Hf0.5Zr0.5O2 (orthorhombic, (100) orientation) on SiO2 (amorphous), Zr atom (bonded to 6 O at 2.03 to 2.29 Å and 1 H at 2.15 Å; bonded to the added H; 1.1 Å into the orthorhombic Hf0.5Zr0.5O2 from the interface) at interstitial H (charge -1; 0.4 Å into the amorphous SiO2 from the interface) in a stack | PBEsol ΔSCF on HSE06 geometries (remark: atoms' shifts narrowly missed their lab check; one small model of the interface; the alloy is an ordered stand-in) | core-level Zr 3d binding-energy shift (relative to the same atom without the defect): -0.38 eV | initial-state part of the Zr 3d shift (relative to the same atom without the defect): -0.33 eV | final-state (screening) part of the Zr 3d shift (relative to the same atom without the defect): -0.05 eV
amorphous Si3N4 with 4.3 NH2 and 4.3 NH per nm², carrying the product of N-H* + Ru(C6H6)(chd) → N-Ru(C6H6)(chd·H)*, reaction Ru(C6H6)(chd·H)* + H2 → Ru(chd·H)(H2)* + C6H6 (with the co-reactant's H-H bond parted), 1.16 nm² cell | optB88-vdW//r²SCAN+rVV10 (remark: not checked against measurements; its edge-sharing tetrahedra may be unusually reactive; one patch of a glass that a learned potential made; the precursor's own reaction is doubtful; the slab has a lower form) | reaction energy (from the separated reactants to the adsorbed products): -0.47 eV | reaction energy (from the separated reactants to the separated products): 0.58 eV | desorption energy of the gaseous product: 1.04 eV
Ta(NH)I2(ads) → Ta(NH)I(ads) + I(ads) on ε-TaN(10-11) (N termination) | harmonic transition-state theory on RPBE//rev-vdW-DF2 | log10 of the forward rate constant in s⁻¹ (200 °C): 6.9 | log10 of the forward rate constant in s⁻¹ (300 °C): 7.8 | log10 of the forward rate constant in s⁻¹ (400 °C): 8.5 | log10 of the backward rate constant in s⁻¹ (300 °C, per site at unit coverages): 5.7
gas-phase DEA reaction HfF(OH)3 + e⁻ → Hf(OH)3 + F⁻ | r²SCAN-D4//ωB97X-D3(BJ) (remark: not checked against measurements) | thermochemical threshold energy at 0 K: 3.60 eV